Calculated properties

crystal & space group & system & measured & method & remark & result \\
\hline
CrIr2 & P-62m & (10-10) surface, 12.4 Å film & - & GGA-PBEsol & - & E_surf 2.97 J m⁻² \\
LaTi2Rh2 & I4/mmm & (100) surface, 6.4 Å film & - & r²SCAN+D3(BJ)-ATM+SOC & - & vacuum work function 3.64 eV \\
ScZrRuIr & F-43m & Hf atom occupying a Sc lattice site (Hf_Sc), 1 out of 8 & - & r²SCAN & - & cell length a 6.482 Å; ⟨d⟩ from the doped site to its 8 NNs 2.792 Å; ΔV/V (per-atom volumes) 0.140 % \\
WMo2Al8 & C2/m & - & - & GGA-PBEsol & - & cell volume per atom 14.8 Å³/atom \\
Fe5Al2 (0001) & R-3m & slab thickness = 11.6 Å & - & HSE & - & density of states within about 0.2 eV of the Fermi energy 0.333 states/eV per atom; spin polarization near the Fermi level -40.42 %; max. atomic spin moment ms 2.983 μ_B \\
MgSiO3 post-perovskite & Cmcm & - & MgSiO3 (enstatite, Pbca): band gap = 8.8 eV (300 K, normal-incidence specular reflectance) & r²SCAN+D3(BJ) & - & theoretical largest energy gap near the Fermi level 6.173 eV; theoretical E_gap (HOMO-LUMO) 6.173 eV \\
BaIr2Sn2 (1 0 0) & P4/nmm & slab thickness = 4.5 Å & - & optB88-vdW & - & vacuum work function 3.37 eV \\
ZnSe & - & - & band gap = 2.82 eV (zincblende, direct) & r²SCAN0 & - & theoretical largest energy gap near the Fermi level 3.411 eV; theoretical E_gap (HOMO-LUMO) 3.411 eV \\
TaVAl6 & P4/mmm & Hf atom occupying a Ta lattice site (Hf_Ta), 1 out of 4 & - & GGA-PBEsol & - & density of states within about 0.4 eV of the Fermi energy 0.277 states/eV per atom \\
FePt4 & I4/m & - & - & DFT-LDA & - & total magnetic moment per atom 0.73 μB per atom \\
ordered In0.2Ga0.8P0.4Sb0.6 & Cm & Pb atom occupying a Ga lattice site (Pb_Ga) (next to 1 P and 3 Sb), 1 out of 12 & - & optPBE-vdW & doubtful: it includes the strain energy of another functional's geometry & energy of substitution 1.39 eV \\
FrZnI3 & Cmc2_1 & - & - & GGA-PBEsol & without LO-TO splitting & top zone-centre optical mode 196 cm^-1 \\
Y2Pt3CuGa4 & P-4m2 & neutral Y interstitial, 30-atom cell & - & r²SCAN & - & maximum change in position of a host atom 2.563 Å \\
Nb2Ni (1 0 0) & I4/mcm & slab thickness = 12.3 Å & - & GGA-PBEsol & - & density of states within about 0.2 eV of the Fermi energy 1.170 states/eV per atom \\
ordered In0.5Ga0.5As0.5Sb0.5 & P-4m2 & Se atom occupying an As lattice site (Se_As) (next to 4 Ga), 1 out of 8 & - & HSE & - & theoretical E_gap (HOMO-LUMO) 0.000 eV \\
Sr2TiPtO6 & I4/m & - & - & SevenNet-0+D3(BJ) (machine-learned potential) & without LO-TO splitting & top zone-centre optical mode 824 cm^-1 \\